DFT results

compound, symmetry, expt., functional, result
alpha-MoB2, P6/mmm, "density = 8 g/cm³ (hexagonal), cohesive energy = 6.55 eV per atom (hexagonal, atomization energy from thermochemical data at 298 K)", r²SCAN, density 7.45 g/cm³; energy above competing phases 178 meV/atom; cohesive energy 6.28 eV/atom; states at Fermi level 0.49 per eV per atom
Sc2Ni3Si, P63/mmc, -, r²SCAN, density 5.98 g/cm³; energy above competing phases -37 meV/atom; cohesive energy 5.18 eV/atom; states at Fermi level 0.45 per eV per atom
indium osmium oxide InOsO4, "P2_1/c, #14", -, r²SCAN, density 8.77 g/cm³; energy above competing phases -12 meV/atom; cohesive energy 5.06 eV/atom
Y2PtGe, Amm2, -, r²SCAN, density 8.16 g/cm³; energy above competing phases 15 meV/atom; cohesive energy 5.63 eV/atom; states at Fermi level 0.42 per eV per atom
AgBi3 intermetallic, "P-3m1, #164", -, r2SCAN+rVV10, density 9.89 g/cm³; energy above competing phases 19 meV/atom; states at Fermi level 0.17 per eV per atom
CuGe2Sb2, "P3m1, #156", -, r2SCAN+rVV10, density 6.52 g/cm³; energy above competing phases 40 meV/atom; cohesive energy 3.53 eV/atom; states at Fermi level 0.23 per eV per atom
MgCo intermetallic, "Fd-3m, #227", -, r²SCAN, density 4.54 g/cm³; energy above competing phases 41 meV/atom; cohesive energy 3.18 eV/atom; states at Fermi level 0.75 per eV per atom
copper gold germanide CuAuGe, "P6_3/mmc, #194", -, r²SCAN, density 10.77 g/cm³; energy above competing phases 217 meV/atom; cohesive energy 3.55 eV/atom; states at Fermi level 0.25 per eV per atom
In5BiSe, P3m1, -, r2SCAN+rVV10, density 7.07 g/cm³; energy above competing phases 48 meV/atom; cohesive energy 2.79 eV/atom; states at Fermi level 0.31 per eV per atom
Ga3AlO6, C2/c, -, r²SCAN, density 5.44 g/cm³; cohesive energy 5.30 eV/atom
Zr2Sb2O7, "P4_2/ncm, #138", -, r²SCAN, density 6.40 g/cm³; energy above competing phases 98 meV/atom; cohesive energy 5.89 eV/atom
manganese iron indium oxide MnFeIn2O6, "P31m, #157", -, r2SCAN+U, density 6.19 g/cm³; energy above competing phases 11 meV/atom